DFT results

According to r2SCAN, LiIrO3 in C2/c, No. 15 has a magnetization M of 0.00 μB/atom.
At the r2SCAN level, ScCoH6 in C2/m, No. 12 shows an atomic volume of 6.5 A^3/atom.
At the r2SCAN level, Ni3AlO3N in Pm-3m shows a ρ of 6.26 g/cm3, a decomposition energy ΔEd (compound minus competing phases) of 377 meV/atom and a cohesive energy of 4.95 eV atom⁻¹.
According to r2SCAN, BaHf(BO3)2 in R-3, No. 148 has a ρ of 5.53 g/cm3, a decomposition energy ΔEd (compound minus competing phases) of -38 meV/atom and a cohesive energy of 6.99 eV atom⁻¹.